{"compound": "K2MnTiSe4", "space_group": "I-42m", "method": "r²SCAN", "net magnetic moment μ [Bohr magnetons per atom]": 0.00}
{"compound": "Sr3GaP3", "space_group": "Cmce", "method": "r2SCANh", "net magnetic moment μ [Bohr magnetons per atom]": 0.00}
{"compound": "FeRhPtCu", "space_group": "P4mm", "method": "r²SCAN", "net magnetic moment μ [Bohr magnetons per atom]": 1.14}
{"compound": "NiFeS4", "space_group": "P21/c", "method": "HSE", "net magnetic moment μ [Bohr magnetons per atom]": 0.00}